Crystal	Space group	Functional	Calculated band gap E$_{g}$ [eV]
Ba$_{3}$As$_{2}$	No. 127	GGA-PBE	0.0
Rb$_{2}$(OH)$_{2}$·H$_{2}$O	No. 44	HSE	5.6